Calculated properties

In$_5$Al$_3$PSb$_7$ [#6], bismuth-for-antimony substitution (site 4 of 7), 1 out of 14 / r2SCAN+SOC (remark: doubtful: it includes the strain energy of another functional's geometry) / energy of substitution 0.55 eV
Y$_2$IrSi$_2$ (yttrium iridium silicide) [#12], silver-for-iridium substitution, 1 out of 6 / LDA (remark: doubtful: it includes the strain energy of another functional's geometry) / energy of substitution 1.76 eV
TlSe-type In$_{0.5}$Ga$_{0.5}$Se [#140], cadmium-for-gallium substitution, 1 out of 8 / PET-OMAD-S (machine-learned potential) / energy of substitution 0.44 eV
BaCu$_2$SnS$_4$ (barium copper tin sulfide) [#152], selenium-for-sulfur substitution (site 1 of 2), 1 out of 12 / HSE06 (remark: doubtful: it includes the strain energy of another functional's geometry) / energy of substitution 0.12 eV
ZrTaIr2Si2 [P21/m], Mo substituting for Ta, 1 in 4 / PET-OMat-S (machine-learned potential) / energy of substitution 0.75 eV
Ba3MgY3Se8 [R-3m], Te substituting for Se (6-fold site), 1 in 16 / HSE06 / energy of substitution 1.12 eV
ordered Cd$_{0.75}$Zn$_{0.25}$Te [#6], indium-for-cadmium substitution (site 1 of 3), 1 out of 12 / PET-OMat-S+D3(BJ) (machine-learned potential) / energy of substitution 0.45 eV
scheelite-type SrWO$_4$, manganese-for-tungsten substitution, 1 out of 8 / r²SCAN / energy of substitution 4.50 eV
Sr-Ca-Al compound Sr$_2$CaAl$_9$ [#166], yttrium-for-strontium substitution, 1 out of 8 / TM (remark: doubtful: it includes the strain energy of another functional's geometry) / energy of substitution -0.68 eV
Ir-Ni-Zn compound IrNi$_2$Zn$_4$ [#139], ruthenium-for-iridium substitution, 1 out of 4 / PET-OMat-S (machine-learned potential) / energy of substitution 0.63 eV
AgGa2AsSe2 [I-4m2], Sn substituting for Ga, 1 in 10 / SOGGA (remark: doubtful: it includes the strain energy of another functional's geometry) / energy of substitution 1.06 eV
Ti-Cu-Al compound Ti$_6$CuAl$_5$ [#65], molybdenum-for-titanium substitution (next to 6 Al, 2 Cu and 4 Ti), 1 out of 18 / PET-OMAD-S (machine-learned potential) / energy of substitution 0.23 eV
YSi2 [P6/mmm], Cu substituting for Si, 1 in 16 / PET-OMAD-S (machine-learned potential) / energy of substitution -1.22 eV
Co-Cu compound Co$_3$Cu$_2$ [#8], platinum-for-copper substitution (next to 10 Co and 2 Cu), 1 out of 12 / PET-OMat-S (machine-learned potential) / energy of substitution -0.63 eV
Pt [Fm-3m], Mg substituting for Pt, 1 in 27 / r2SCAN+SOC / energy of substitution -2.52 eV
TiFeO$_4$ (titanium iron oxide) [#119], osmium-for-iron substitution, 1 out of 5 / rVV10 (remark: doubtful: it includes the strain energy of another functional's geometry) / energy of substitution 0.34 eV
ZnGeO3 [Pnma], Ga substituting for Zn, 1 in 8 / r2SCAN+D3(BJ)-ATM+SOC (remark: doubtful) / energy of substitution 1.27 eV
Li2HgSnTe4 [I-42m], Sb substituting for Sn, 1 in 4 / r²SCAN / energy of substitution 1.10 eV
Fe$_3$CoSi$_4$ (iron cobalt silicide) [#146], copper-for-iron substitution, 1 out of 12 / PBEsol / energy of substitution 0.96 eV
CuAl2-type FeGe$_2$, antimony-for-germanium substitution, 1 out of 16 / PBEsol / energy of substitution 0.65 eV
Ta-Pt-Cu-Zn compound TaPtCuZn [#216], nickel-for-platinum substitution, 1 out of 8 / PBEsol / energy of substitution 0.81 eV
Ti5O9 [P-1], Mg substituting for Ti (site 1 of 6), 1 in 10 / r²SCAN / energy of substitution 0.08 eV
In4GaBAs6 [P1], Al substituting for B, 1 in 4 / PET-OMat-S (machine-learned potential) / energy of substitution -2.70 eV
V$_2$Si$_2$O$_7$ [#12], boron-for-silicon substitution, 1 out of 6 / PBEsol / energy of substitution 0.80 eV
Y$_2$HfN$_3$ (yttrium hafnium nitride) [#164], tin-for-hafnium substitution, 1 out of 4 / MACE-MPA-0 (machine-learned potential) / energy of substitution 5.72 eV
kusachiite (Bi$_2$CuO$_4$), nickel-for-bismuth substitution, 1 out of 8 / r²SCAN (remark: not the ground state; doubtful) / energy of substitution 1.77 eV
RbLiTe (rubidium lithium telluride) [#129], barium-for-rubidium substitution, 1 out of 16 / HSE06 / energy of substitution 0.48 eV
Mg2IrAl3 [R-3m], Mn substituting for Ir, 1 in 8 / PBEsol / energy of substitution 1.51 eV
famatinite Cu$_3$SbS$_4$, silver-for-antimony substitution, 1 out of 4 / r2SCAN+D3(BJ) / energy of substitution 1.04 eV
Sc-Ni-Cd compound ScNi$_4$Cd [#216], cobalt-for-nickel substitution, 1 out of 16 / r²SCAN / energy of substitution 0.49 eV
hexagonal perovskite Ba$_5$Ta$_4$O$_{15}$, tin-for-tantalum substitution (3-fold site), 1 out of 4 / HSE06 (remark: doubtful: it includes the strain energy of another functional's geometry) / energy of substitution 7.93 eV
LiBa$_2$RuO$_6$ (lithium barium ruthenium oxide) [#225], strontium-for-barium substitution, 1 out of 8 / PBEsol (remark: doubtful) / energy of substitution 0.19 eV